Simulation summary

We ran r2SCAN+rVV10 with HSE06 band edges on an iron dopant on a silicon site in SiSeS in P21/c and found that its luminescence band width at room temperature for capture of an electron by the defect with charge 0 is 0.35 eV. We ran r2SCAN+rVV10 on the (001) surface of MnFeTe2 in P-4m2 (ending in Te over MnFe, from the bulk band edges) and found that its ionisation energy is 5.10 eV.